DFT results

At the rev-vdW-DF2 level, an ordered monolayer of the amine C6H7N (R-NH2 → RNH2*, R = phenyl) on bare rutile GeO₂(110) (grafting density 2.8 molecules/nm², 1 per simulation cell) (remark: this kind of calculation missed its lab check; sensitive to the slab's thickness) shows a monolayer thickness d between the uppermost atoms of the uncoated substrate and of the molecules, neglecting H of 3.3 Å.

At the rev-vdW-DF2 level, an ordered monolayer of the silanetriol C11H24O3Si (O-H* + R-Si(OH)3 → O-Si(OH)2R* + H2O, R = undec-10-enyl) on hydroxylated α-Al2O3(0001), with 15.3 bridging OH per nm² (5.11 molecules per nm², 1 per cell) (remark: this kind of calculation missed its lab check; the silanes aren't cross-linked) shows a monolayer thickness d between the uppermost atoms of the uncoated substrate and of the molecules, neglecting H of 15.6 Å.

At the rev-vdW-DF2 level, an ordered monolayer of the phosphonic acid C8H19O3P (R-PO(OH)2 → RPO3H* + ½ H2, R = octyl) on bare (100)-oriented TiC surface (grafting density 3.06 molecules/nm², 2 per simulation cell) (remark: this kind of calculation missed its lab check) shows a monolayer thickness d between the uppermost atoms of the uncoated substrate and of the molecules, neglecting H of 8.6 Å.

At the rev-vdW-DF2 level, an ordered monolayer of the thiol C18H38S (R-SH → RS* + ½ H2, R = octadecyl) on bare Al(111) substrate (grafting density 4.15 molecules/nm², 2 per simulation cell) (remark: this kind of calculation missed its lab check) shows a monolayer thickness d between the uppermost atoms of the uncoated substrate and of the molecules, neglecting H of 19.2 Å.

At the rev-vdW-DF2 level, an ordered monolayer of the sulfonic acid C4H10O3S (R-SO3H → RSO3* + H*, R = butyl, H* on a surface anion) on bare (110)-oriented RuO₂ surface (grafting density 2.55 molecules/nm², 1 per simulation cell) (remark: this kind of calculation missed its lab check; r2SCAN+rVV10's magnetism here may be an artefact; without spin, though the layer may be magnetic) shows a monolayer thickness d between the uppermost atoms of the uncoated substrate and of the molecules, neglecting H of 4.0 Å.

At the rev-vdW-DF2 level, an ordered monolayer of the phosphonic acid C4H11O3P (R-PO(OH)2 → RPO3* + H2, R = butyl) on bare Au(111) substrate (grafting density 4.58 molecules/nm², 1 per simulation cell) (remark: this kind of calculation missed its lab check; without the herringbone reconstruction) shows a monolayer thickness d between the uppermost atoms of the uncoated substrate and of the molecules, neglecting H of 7.1 Å.

According to rev-vdW-DF2, an ordered monolayer of the thiol C4H10S (R-SH → RS* + ½ H2, R = butyl) on uncoated θ-TaN(0001) whose outermost layer is Ta (grafting density 3.84 molecules/nm², 2 per simulation cell) (remark: this kind of calculation missed its lab check) has a monolayer thickness d between the uppermost atoms of the uncoated substrate and of the molecules, neglecting H of 5.5 Å.

At the rev-vdW-DF2 level, an ordered monolayer of the thiol C12H26S (R-SH → RS* + ½ H2, R = dodecyl) on bare WC(0001), ending in W (grafting density 3.9 molecules/nm², 2 per simulation cell) (remark: this kind of calculation missed its lab check) shows a monolayer thickness d between the uppermost atoms of the uncoated substrate and of the molecules, neglecting H of 12.9 Å.